r2SCAN run on AlAu4Ca [#63] finished: Fermi-level DOS projected onto Ca 3d orbitals (per eV per Ca atom) = 0.24, Fermi-level DOS projected onto Au 5d orbitals (per eV per Au atom) = 0.066, Fermi-level DOS projected onto Al 3p orbitals (per eV per Al atom) = 0.39
r2SCAN run on Rh5V2Si [#55] finished: Fermi-level DOS projected onto V 3d orbitals (per eV per V atom) = 1.44, Fermi-level DOS projected onto Rh 4d orbitals (per eV per Rh atom) = 0.57, Fermi-level DOS projected onto Si 3p orbitals (per eV per Si atom) = 0.093
r2SCAN run on GaCoLa [#14] finished: Fermi-level DOS projected onto La 5d orbitals (per eV per La atom) = 0.41, Fermi-level DOS projected onto La 4f orbitals (per eV per La atom) = 0.084, Fermi-level DOS projected onto Co 3d orbitals (per eV per Co atom) = 0.67, Fermi-level DOS projected onto Ga 4s orbitals (per eV per Ga atom) = 0.030, Fermi-level DOS projected onto Ga 4p orbitals (per eV per Ga atom) = 0.55
r2SCAN run on RuZrB4 [#55] finished: Fermi-level DOS projected onto Zr 4d orbitals (per eV per Zr atom) = 0.35, Fermi-level DOS projected onto Ru 4d orbitals (per eV per Ru atom) = 0.61, Fermi-level DOS projected onto B 2p orbitals (per eV per B atom) = 0.11